Computed values

According to DD-PBE0 on HSE06 geometries, an Au–F defect pair (Au_Si–F_i) in elemental silicon-I (charge 0, spin 1, about Cs symmetry, nucleus: Si with 4 Si at 2.34 to 2.36 Å, 3.74 Å from the atom with the most spin) (remark: the ground state is unsure; the isotropic part lacks core polarization) has an isotropic hyperfine constant a(²⁹Si) of -16.8 MHz and an A_dip(²⁹Si) (A∥ = A_iso + 2A_dip) of -2.63 MHz.